Computed values

PET-MAD, by classical dynamics run on Na3AlF6 (space group P21/c), element: Na, temperature: 800, vacancies: 2 finished: log10 of Na's tracer diffusion coefficient (or its upper limit) at 800 K with 2% of its sites empty, in dynamics under a universal potential = -6.34 cm²/s, log10 of Na's ionic conductivity (or its upper limit) at 800 K with 2% of its sites empty, in dynamics under a universal potential = -1.33 S/cm, activation energy of Na's diffusion with 2% of its sites empty, in dynamics under a universal potential = 0.32 eV